| Formula | Symmetry | Method | Remark | Highest optical phonon frequency at Γ [cm^-1] |
|---|---|---|---|---|
| Cs3AgO2 | Ibam | r2SCAN meta-GGA | without LO-TO splitting | 440 |